Relaxed structures from a DFT study of CH3CH2I adsorbed on Mo(110) precovered with 2.3 (EtCp) per nm²

They can include metastable forms and reference structures, such as a clean host or a free molecule. Learned potentials proposed many of the starting structures, and made any amorphous part.

A slab (C30H41IMo100), relaxed in rev-vdW-DF2 with the first 50 atoms held:
172
Lattice="13.6343 0 0 -4.5448 12.8545 0 0 0 27.5" pbc="T T F"
Mo 0 0 6
Mo 2.727 0 6
Mo 5.454 0 6
Mo 8.181 0 6
Mo 10.907 0 6
Mo -0.909 2.571 6
Mo 1.818 2.571 6
Mo 4.545 2.571 6
Mo 7.272 2.571 6
Mo 9.998 2.571 6
Mo -1.818 5.142 6
Mo 0.909 5.142 6
Mo 3.636 5.142 6
Mo 6.363 5.142 6
Mo 9.089 5.142 6
Mo -2.727 7.713 6
Mo 0 7.713 6
Mo 2.727 7.713 6
Mo 5.454 7.713 6
Mo 8.181 7.713 6
Mo -3.636 10.284 6
Mo -0.909 10.284 6
Mo 1.818 10.284 6
Mo 4.545 10.284 6
Mo 7.272 10.284 6
Mo 0.909 1.286 8.226
Mo 3.636 1.286 8.226
Mo 6.363 1.286 8.226
Mo 9.089 1.286 8.226
Mo 11.816 1.286 8.226
Mo 0 3.856 8.226
Mo 2.727 3.856 8.226
Mo 5.454 3.856 8.226
Mo 8.181 3.856 8.226
Mo 10.907 3.856 8.226
Mo -0.909 6.427 8.226
Mo 1.818 6.427 8.226
Mo 4.545 6.427 8.226
Mo 7.272 6.427 8.226
Mo 9.999 6.427 8.226
Mo -1.818 8.998 8.226
Mo 0.909 8.998 8.226
Mo 3.636 8.998 8.226
Mo 6.363 8.998 8.226
Mo 9.089 8.998 8.226
Mo -2.727 11.569 8.226
Mo 0 11.569 8.226
Mo 2.727 11.569 8.226
Mo 5.454 11.569 8.226
Mo 8.181 11.569 8.226
Mo 0.009 0.01 10.426
Mo 5.475 0.014 10.444
Mo 4.526 2.568 10.441
Mo 7.256 2.602 10.448
Mo 9.992 2.563 10.438
Mo 3.638 5.112 10.443
Mo -1.805 5.164 10.443
Mo 0.021 7.722 10.426
Mo 5.461 7.707 10.406
Mo -0.917 10.272 10.444
Mo 7.258 10.264 10.448
Mo 1.811 2.562 10.468
Mo 12.711 2.584 10.476
Mo 0.923 5.143 10.457
Mo 9.112 5.128 10.476
Mo 6.362 5.162 10.462
Mo 2.739 7.7 10.463
Mo 8.197 7.693 10.468
Mo 10.899 7.729 10.465
Mo 1.798 10.294 10.464
Mo 4.521 10.285 10.463
Mo 9.974 10.294 10.473
Mo -1.803 12.834 10.471
Mo 3.656 12.849 10.459
Mo 6.384 12.838 10.472
Mo 9.113 1.262 12.54
Mo 11.826 1.281 12.54
Mo 0.917 8.945 12.549
Mo -1.839 9.007 12.541
Mo -2.744 11.564 12.541
Mo 6.351 1.236 12.604
Mo 0.925 1.298 12.554
Mo 8.177 3.805 12.568
Mo -0.901 6.395 12.599
Mo 1.831 6.398 12.592
Mo 7.287 6.373 12.589
Mo 4.56 6.514 12.645
Mo 3.598 9.03 12.573
Mo 6.375 9.037 12.589
Mo 3.675 1.233 12.669
Mo 5.474 3.847 12.707
Mo 10.882 3.829 12.725
Mo -0.02 3.882 12.709
Mo 2.77 3.893 12.657
Mo 10.039 6.435 12.722
Mo 9.037 8.97 12.718
Mo -0.028 11.512 12.721
Mo 5.463 11.532 12.719
Mo 2.713 11.594 12.725
Mo 8.215 11.606 12.713
C 3.334 5.423 14.521
C 5.693 5.635 14.528
C 6.459 0.076 14.639
C 5.247 0.965 14.636
C 3.959 4.036 14.629
C -0.762 5.26 14.636
C -1.969 6.165 14.636
C 7.467 9.279 14.634
C 6.247 10.17 14.63
C 4.07 0.07 14.702
C -1.292 3.87 14.721
C 10.482 5.274 14.739
C 8.636 10.187 14.735
C 1.396 11.537 14.743
C 6.755 11.562 14.732
C 5.421 4.205 14.804
C 4.442 6.414 14.756
C 10.896 3.891 14.943
H 6.646 6.061 14.91
C -0.051 11.548 14.938
C 8.198 11.561 14.931
H 8.234 2.868 14.96
H 3.119 0.404 15.138
H 2.412 5.618 15.091
H 3.208 8.949 15.124
H -0.695 3.064 15.163
H 3.461 3.242 15.199
H 9.533 5.627 15.162
H -1.931 7.077 15.24
H -0.084 8.731 15.164
H 5.393 9.877 15.246
H 9.589 9.858 15.169
H 1.996 10.734 15.179
H 6.153 12.366 15.17
H 7.309 0.377 15.261
H 5.266 1.85 15.273
H 0.088 5.543 15.266
H 7.445 8.377 15.255
H -1.864 10.557 15.491
H 13.116 0.717 15.576
H 10.483 1.896 15.606
H 5.995 3.65 15.55
H -3.636 12.545 15.557
C 8.923 12.55 15.809
C 10.21 2.93 15.886
C -0.832 10.655 15.876
C 8.694 3.062 15.956
C 4.409 7.332 15.953
H 2.268 7.736 16.01
H 5.352 7.903 15.978
C 3.224 8.281 16.011
C -0.234 9.277 16.119
H 8.385 4.067 16.286
H 0.738 9.349 16.625
H 8.263 2.332 16.658
H -0.897 8.667 16.752
H -0.916 11.18 16.85
H 10.615 3.096 16.905
H 4.411 6.703 16.868
H 3.259 8.914 16.912
C 8.737 12.252 17.304
I 1.604 3.369 17.41
H -1.195 5.038 17.357
H 9.1 11.242 17.55
H 7.675 12.303 17.588
H 12.717 2.554 17.757
H 0.208 0.118 17.92
C -0.367 3.293 18.351
C -1.034 4.65 18.373
H 11.616 4.562 18.863
H -0.439 5.383 18.935
H -0.174 2.89 19.351

A slab (C30H41IMo100), relaxed in rev-vdW-DF2 with the first 50 atoms held:
172
Lattice="13.6343 0 0 -4.5448 12.8545 0 0 0 27.5" pbc="T T F"
Mo 0 0 6
Mo 2.727 0 6
Mo 5.454 0 6
Mo 8.181 0 6
Mo 10.907 0 6
Mo -0.909 2.571 6
Mo 1.818 2.571 6
Mo 4.545 2.571 6
Mo 7.272 2.571 6
Mo 9.998 2.571 6
Mo -1.818 5.142 6
Mo 0.909 5.142 6
Mo 3.636 5.142 6
Mo 6.363 5.142 6
Mo 9.089 5.142 6
Mo -2.727 7.713 6
Mo 0 7.713 6
Mo 2.727 7.713 6
Mo 5.454 7.713 6
Mo 8.181 7.713 6
Mo -3.636 10.284 6
Mo -0.909 10.284 6
Mo 1.818 10.284 6
Mo 4.545 10.284 6
Mo 7.272 10.284 6
Mo 0.909 1.286 8.226
Mo 3.636 1.286 8.226
Mo 6.363 1.286 8.226
Mo 9.089 1.286 8.226
Mo 11.816 1.286 8.226
Mo 0 3.856 8.226
Mo 2.727 3.856 8.226
Mo 5.454 3.856 8.226
Mo 8.181 3.856 8.226
Mo 10.907 3.856 8.226
Mo -0.909 6.427 8.226
Mo 1.818 6.427 8.226
Mo 4.545 6.427 8.226
Mo 7.272 6.427 8.226
Mo 9.999 6.427 8.226
Mo -1.818 8.998 8.226
Mo 0.909 8.998 8.226
Mo 3.636 8.998 8.226
Mo 6.363 8.998 8.226
Mo 9.089 8.998 8.226
Mo -2.727 11.569 8.226
Mo 0 11.569 8.226
Mo 2.727 11.569 8.226
Mo 5.454 11.569 8.226
Mo 8.181 11.569 8.226
Mo 10.884 0.029 10.446
Mo 1.819 2.594 10.44
Mo 4.545 2.563 10.43
Mo 9.984 2.576 10.423
Mo 3.66 5.148 10.432
Mo 9.101 5.13 10.424
Mo 2.731 7.695 10.445
Mo 8.166 7.723 10.446
Mo -0.907 10.293 10.422
Mo 9.079 12.849 10.426
Mo 2.707 0.013 10.476
Mo 5.452 0.002 10.479
Mo 8.175 0 10.458
Mo 7.277 2.548 10.451
Mo -0.908 2.574 10.482
Mo -1.803 5.138 10.463
Mo 6.378 5.136 10.456
Mo 0.898 5.168 10.459
Mo -0.021 7.732 10.467
Mo 5.449 7.719 10.466
Mo 10.892 7.698 10.451
Mo -3.621 10.276 10.468
Mo 1.83 10.271 10.467
Mo 4.563 10.296 10.454
Mo 7.286 10.287 10.461
Mo 11.811 1.237 12.544
Mo 1.786 6.428 12.542
Mo 7.273 6.457 12.536
Mo 0.9 9.005 12.54
Mo -2.735 11.579 12.542
Mo -0.003 11.575 12.546
Mo 8.184 11.565 12.543
Mo 6.343 1.288 12.584
Mo 2.692 3.825 12.576
Mo 5.484 3.814 12.582
Mo 8.19 3.866 12.648
Mo 4.51 6.38 12.6
Mo 10.035 6.487 12.595
Mo 5.413 11.528 12.614
Mo 0.879 1.251 12.722
Mo 3.624 1.332 12.713
Mo 10.898 3.842 12.672
Mo 0.045 3.863 12.716
Mo -0.939 6.442 12.713
Mo 3.609 8.919 12.684
Mo 6.348 9.035 12.717
Mo 9.077 8.967 12.706
Mo -1.793 9.063 12.695
Mo 2.746 11.559 12.685
Mo 9.08 1.31 12.78
C 10.752 2.122 14.505
C 2.877 2.729 14.626
C 1.641 3.59 14.63
C 11.142 6.802 14.632
C 9.891 7.648 14.623
C 5.46 10.367 14.629
C 4.188 11.175 14.585
C 2.409 1.331 14.73
C 0.488 2.653 14.735
C 8.544 2.833 14.696
C 9.425 4.024 14.709
C -1.353 7.739 14.729
C 5.022 8.952 14.733
C 10.36 9.056 14.707
C 3.069 10.219 14.685
H 11.601 1.489 14.839
C 10.82 3.581 14.782
C 0.967 1.286 14.935
C 9.388 1.622 14.889
C 3.577 8.881 14.91
C -1.832 9.099 14.916
I 5.784 5.282 15.003
H 9.734 9.851 15.13
H 2.098 10.51 15.103
H 3.038 0.543 15.165
H 7.568 2.858 15.19
H -0.446 2.963 15.208
H 3.74 3.052 15.21
H 1.651 4.499 15.242
H 9.105 4.963 15.165
H -0.393 7.438 15.165
H 5.665 8.179 15.167
H 4.132 12.083 15.165
H 11.142 5.919 15.273
H 9.054 7.326 15.255
H 6.272 10.721 15.276
H 1.793 7.827 15.441
H 11.537 4.028 15.475
H -1.501 11.126 15.53
H 12.902 0.134 15.614
H 3.265 6.874 15.598
H -0.062 10.116 15.559
H -3.736 12.147 15.678
C 2.848 7.879 15.768
C -1.142 10.114 15.789
C 0.334 0.274 15.86
H 9.954 0.089 16.306
C 9.282 0.964 16.256
H 8.252 0.595 16.418
H 3.666 5.138 17.03
H 4.739 3.679 17.174
C 4.69 4.774 17.165
C 0.486 0.661 17.338
H 10.688 2.256 17.333
C 2.912 8.243 17.259
C -1.361 9.846 17.285
C 9.646 1.911 17.411
H 8.998 2.801 17.419
H 2.428 9.214 17.447
H -0.015 1.619 17.547
H -2.433 9.874 17.536
H 1.548 0.773 17.608
H 3.955 8.319 17.601
H -0.976 8.854 17.566
H 2.404 7.485 17.874
H -0.846 10.6 17.899
H -4.5 12.751 17.995
H 5.529 6.556 18.072
H 6.548 5.106 18.227
C 5.507 5.465 18.219
H 9.531 1.398 18.378
H 5.096 5.286 19.23

A slab (C30H41IMo100), relaxed in rev-vdW-DF2 with the first 50 atoms held:
172
Lattice="13.6343 0 0 -4.5448 12.8545 0 0 0 27.5" pbc="T T F"
Mo 0 0 6
Mo 2.727 0 6
Mo 5.454 0 6
Mo 8.181 0 6
Mo 10.907 0 6
Mo -0.909 2.571 6
Mo 1.818 2.571 6
Mo 4.545 2.571 6
Mo 7.272 2.571 6
Mo 9.998 2.571 6
Mo -1.818 5.142 6
Mo 0.909 5.142 6
Mo 3.636 5.142 6
Mo 6.363 5.142 6
Mo 9.089 5.142 6
Mo -2.727 7.713 6
Mo 0 7.713 6
Mo 2.727 7.713 6
Mo 5.454 7.713 6
Mo 8.181 7.713 6
Mo -3.636 10.284 6
Mo -0.909 10.284 6
Mo 1.818 10.284 6
Mo 4.545 10.284 6
Mo 7.272 10.284 6
Mo 0.909 1.286 8.226
Mo 3.636 1.286 8.226
Mo 6.363 1.286 8.226
Mo 9.089 1.286 8.226
Mo 11.816 1.286 8.226
Mo 0 3.856 8.226
Mo 2.727 3.856 8.226
Mo 5.454 3.856 8.226
Mo 8.181 3.856 8.226
Mo 10.907 3.856 8.226
Mo -0.909 6.427 8.226
Mo 1.818 6.427 8.226
Mo 4.545 6.427 8.226
Mo 7.272 6.427 8.226
Mo 9.999 6.427 8.226
Mo -1.818 8.998 8.226
Mo 0.909 8.998 8.226
Mo 3.636 8.998 8.226
Mo 6.363 8.998 8.226
Mo 9.089 8.998 8.226
Mo -2.727 11.569 8.226
Mo 0 11.569 8.226
Mo 2.727 11.569 8.226
Mo 5.454 11.569 8.226
Mo 8.181 11.569 8.226
Mo 10.884 0.029 10.447
Mo 7.277 2.549 10.45
Mo 1.816 2.595 10.441
Mo 4.545 2.567 10.428
Mo 9.985 2.577 10.42
Mo 3.658 5.149 10.432
Mo 9.101 5.132 10.423
Mo 2.729 7.694 10.444
Mo 8.166 7.725 10.446
Mo -0.908 10.293 10.422
Mo 9.08 12.848 10.428
Mo 2.706 0.015 10.478
Mo 5.453 0.001 10.476
Mo 8.175 0 10.457
Mo -0.906 2.571 10.487
Mo -1.802 5.137 10.466
Mo 6.378 5.138 10.454
Mo 0.894 5.167 10.459
Mo -0.021 7.731 10.466
Mo 5.448 7.719 10.466
Mo 10.892 7.698 10.452
Mo -3.62 10.276 10.468
Mo 1.83 10.271 10.466
Mo 4.564 10.296 10.455
Mo 7.285 10.286 10.461
Mo 11.809 1.239 12.544
Mo 1.782 6.423 12.543
Mo 7.273 6.461 12.536
Mo 0.9 9.005 12.541
Mo -2.733 11.577 12.548
Mo -0.003 11.573 12.544
Mo 8.186 11.568 12.546
Mo 6.346 1.288 12.581
Mo 2.68 3.833 12.574
Mo 5.486 3.819 12.58
Mo 8.185 3.872 12.64
Mo 4.511 6.38 12.598
Mo 10.032 6.488 12.596
Mo 5.412 11.527 12.613
Mo 0.885 1.23 12.749
Mo 3.636 1.333 12.698
Mo 0.049 3.841 12.738
Mo 10.894 3.84 12.671
Mo -0.935 6.433 12.709
Mo 3.604 8.919 12.681
Mo 6.349 9.036 12.717
Mo 9.082 8.965 12.709
Mo -1.787 9.058 12.694
Mo 2.746 11.56 12.685
Mo 9.077 1.312 12.778
C 10.727 2.125 14.496
C 2.89 2.797 14.618
C 1.607 3.58 14.643
C 11.124 6.796 14.632
C 9.892 7.668 14.624
C 5.458 10.354 14.626
C 4.19 11.17 14.584
C 2.503 1.375 14.694
C 8.527 2.851 14.686
C 9.417 4.036 14.703
C -1.353 7.709 14.723
C 5.011 8.942 14.728
C 10.39 9.069 14.71
C 3.066 10.221 14.685
H 11.578 1.492 14.813
C 0.507 2.579 14.777
C 10.809 3.582 14.778
C 9.359 1.633 14.884
C 3.566 8.879 14.906
C -1.8 9.078 14.914
C 1.071 1.234 14.959
I 5.79 5.298 15.002
H 3.182 0.622 15.119
H 9.781 9.874 15.136
H 2.097 10.518 15.102
H 7.55 2.883 15.176
H 3.738 3.157 15.202
H 1.578 4.493 15.248
H 9.101 4.976 15.159
H -0.395 7.389 15.151
H 5.65 8.167 15.162
H 4.142 12.076 15.167
H 7.892 12.313 15.183
H -0.43 2.842 15.273
H 11.11 5.915 15.275
H 9.05 7.362 15.257
H 6.268 10.698 15.278
H 11.533 4.018 15.472
H 1.77 7.864 15.466
H -1.324 11.095 15.493
H 3.216 6.865 15.563
H 0.018 9.965 15.596
C 2.834 7.879 15.764
C -1.066 10.063 15.787
H -3.263 12.145 15.763
C 0.687 0.192 15.992
C 8.32 12.642 16.151
H 9.884 0.106 16.329
C 9.221 0.984 16.252
H 8.184 0.621 16.386
H 12.247 0.615 16.529
H 8.229 11.811 16.867
H 1.058 0.553 16.974
H 3.726 5.205 17.093
H 4.733 3.693 17.173
C 4.735 4.789 17.19
H 10.591 2.3 17.348
C 2.951 8.21 17.259
C -1.354 9.85 17.28
C 9.553 1.939 17.41
H 8.894 2.821 17.403
H 2.52 9.199 17.477
H -2.426 9.98 17.495
H 4.005 8.228 17.576
H -1.069 8.835 17.594
H 2.422 7.465 17.873
H -0.793 10.57 17.895
H 5.68 6.511 18.109
H 6.639 5.015 18.195
C 5.615 5.418 18.231
H 9.43 1.429 18.377
H 5.232 5.231 19.252

A slab (C30H41IMo100), relaxed in rev-vdW-DF2 with the first 50 atoms held:
172
Lattice="13.6343 0 0 -4.5448 12.8545 0 0 0 27.5" pbc="T T F"
Mo 0 0 6
Mo 2.727 0 6
Mo 5.454 0 6
Mo 8.181 0 6
Mo 10.907 0 6
Mo -0.909 2.571 6
Mo 1.818 2.571 6
Mo 4.545 2.571 6
Mo 7.272 2.571 6
Mo 9.998 2.571 6
Mo -1.818 5.142 6
Mo 0.909 5.142 6
Mo 3.636 5.142 6
Mo 6.363 5.142 6
Mo 9.089 5.142 6
Mo -2.727 7.713 6
Mo 0 7.713 6
Mo 2.727 7.713 6
Mo 5.454 7.713 6
Mo 8.181 7.713 6
Mo -3.636 10.284 6
Mo -0.909 10.284 6
Mo 1.818 10.284 6
Mo 4.545 10.284 6
Mo 7.272 10.284 6
Mo 0.909 1.286 8.226
Mo 3.636 1.286 8.226
Mo 6.363 1.286 8.226
Mo 9.089 1.286 8.226
Mo 11.816 1.286 8.226
Mo 0 3.856 8.226
Mo 2.727 3.856 8.226
Mo 5.454 3.856 8.226
Mo 8.181 3.856 8.226
Mo 10.907 3.856 8.226
Mo -0.909 6.427 8.226
Mo 1.818 6.427 8.226
Mo 4.545 6.427 8.226
Mo 7.272 6.427 8.226
Mo 9.999 6.427 8.226
Mo -1.818 8.998 8.226
Mo 0.909 8.998 8.226
Mo 3.636 8.998 8.226
Mo 6.363 8.998 8.226
Mo 9.089 8.998 8.226
Mo -2.727 11.569 8.226
Mo 0 11.569 8.226
Mo 2.727 11.569 8.226
Mo 5.454 11.569 8.226
Mo 8.181 11.569 8.226
Mo 5.452 0.025 10.44
Mo 8.198 0.005 10.418
Mo 1.833 2.562 10.426
Mo 4.526 2.588 10.438
Mo 3.651 5.147 10.447
Mo 9.07 5.137 10.437
Mo -0.013 7.695 10.445
Mo 10.891 7.73 10.449
Mo -3.616 10.29 10.435
Mo -0.878 10.279 10.436
Mo 1.823 10.298 10.447
Mo 4.535 10.282 10.441
Mo 6.357 12.853 10.435
Mo 13.611 0.001 10.451
Mo -0.883 2.571 10.454
Mo 7.276 2.567 10.466
Mo 10.018 2.578 10.466
Mo 0.93 5.129 10.475
Mo 6.359 5.154 10.479
Mo 11.8 5.156 10.467
Mo 2.704 7.717 10.474
Mo 5.432 7.734 10.473
Mo 8.179 7.709 10.474
Mo 7.276 10.273 10.481
Mo -1.825 12.845 10.464
Mo 6.361 1.275 12.533
Mo -2.744 11.565 12.525
Mo 3.675 1.276 12.647
Mo 8.205 3.83 12.601
Mo -0.052 3.868 12.583
Mo 5.443 3.9 12.607
Mo 10.909 3.855 12.589
Mo -0.899 6.415 12.602
Mo 1.809 6.39 12.584
Mo 4.515 6.445 12.58
Mo 7.26 6.518 12.612
Mo -1.882 8.935 12.589
Mo 6.314 9.041 12.601
Mo 2.685 11.535 12.583
Mo 5.473 11.586 12.647
Mo 8.242 11.592 12.604
Mo 0.932 1.309 12.707
Mo 9.069 1.254 12.665
Mo 11.812 1.271 12.705
Mo 2.727 3.838 12.742
Mo 9.991 6.358 12.693
Mo 0.859 8.947 12.686
Mo 3.592 9.043 12.716
Mo 0.024 11.546 12.664
Mo 9.085 9.063 12.781
C -2.366 7.42 14.482
C 1.075 2.946 14.556
C 8.917 7.296 14.619
C -2.93 8.843 14.614
C 2.749 10.46 14.641
C 1.516 11.327 14.602
C 7.32 12.566 14.613
C 9.543 0.01 14.72
C 3.328 2.381 14.748
C 0.366 10.392 14.698
C 2.536 1.152 14.784
C 10.206 1.318 14.778
C 1.121 1.487 14.834
C 2.418 3.547 14.846
C 10.15 6.476 14.802
C 2.304 9.059 14.804
C 6.043 11.807 14.772
C 11.643 1.136 14.872
H 0.186 3.527 14.879
C 9.25 8.72 14.875
C 0.861 9.043 14.911
H 8.262 12.086 14.948
H 7.964 6.913 15.025
H -1.408 7.176 14.975
H 11.499 3.997 15.135
I 6.735 4.152 15.062
H -0.594 10.696 15.128
H 2.916 0.221 15.21
H 9.719 2.212 15.172
H 4.319 2.422 15.194
H 4.185 8.05 15.207
H -2.397 9.607 15.193
H 1.514 12.237 15.214
H 4.03 12.719 15.201
H 2.754 7.039 15.346
H 3.575 10.808 15.26
H 0.311 8.265 15.441
H 0.43 0.954 15.488
H 12.285 1.794 15.457
H 7.131 1.474 15.629
C 3.135 8.049 15.564
H 8.761 9.288 15.669
H 5.199 10.021 15.693
H 6.944 10.101 15.657
C 6.042 10.713 15.826
H 1.802 5.316 15.859
C 2.554 4.518 15.995
C 11.448 4.632 16.043
H 9.317 4.939 16.019
H 3.544 5.005 15.954
C 10.234 5.548 15.994
H -1.239 5.194 16.084
C 6.836 2.208 16.391
H 5.796 2.062 16.706
H 11.409 3.968 16.922
H 10.212 6.17 16.914
C 3.113 8.303 17.08
H 8.828 2.603 17.169
H 3.501 9.304 17.324
C 6.044 11.263 17.259
H 1.356 3.389 17.437
C 2.35 3.858 17.367
H 6.894 11.945 17.419
C 7.809 2.392 17.526
H 3.102 3.072 17.544
H 2.086 8.236 17.47
H 5.121 11.829 17.464
H 3.732 7.561 17.605
H 6.114 10.45 17.998
H 7.865 1.475 18.14
H 7.505 3.213 18.193
H 2.435 4.598 18.177
